Simulation summary

crystal	symmetry	theory	result
Hf₄N₄Sc	I4/m	PBEsol	atomic volume 13 Å³/atom
AgTeTl	Pnma	HSE06	calculated smallest direct band-gap energy E_g,dir 1.22 eV